| Crystal | Space group | Case | Functional | Remark | Principal ⁶⁷Zn hyperfine value (smallest in size) [MHz] | Principal ⁶⁷Zn hyperfine value (middle in size) [MHz] | Principal ⁶⁷Zn hyperfine value (largest in size) [MHz] |
|---|---|---|---|---|---|---|---|
| wurtzite ZnO | P63mc | vanadium (V, which isn't a vacancy) on Zn's site, charge +1, spin 1, about C3v symmetry, nucleus: Zn with 4 O at 1.96 to 2.02 Å, 3.26 Å from the atom with the most spin, mean of 3 alike | HSE | the isotropic part lacks core polarization | 1.92 | 2.02 | 2.45 |
| GaP | - | Zn(Ga)-Mg(Ga), charge -1, spin 1/2, about Cs symmetry, nucleus: Zn with 4 P at 2.34 to 2.40 Å, part of the defect, 2.36 Å from the atom with the most spin | HSE | probably depends on the cell's size; the isotropic part lacks core polarization | -11.6 | -20.3 | -23.6 |